The (110) face of Fe3Pd5 (P4/mmm) (thickness t = 7.6 Å) was studied in HSE, where its net spin moment equals 1.49 μB/atom.
Within r2SCAN+rVV10, the (100) face of Zr2Ni2In (Cmmm) (thickness t = 7.8 Å) is found to have a DOS within ~0.2 eV of E_F of 0.885 states/eV per atom.